Calculated properties

1. CaAl2Ge2O8 (P-3), (10-10) surface: r2SCAN surface energy σ 1.12 J/m2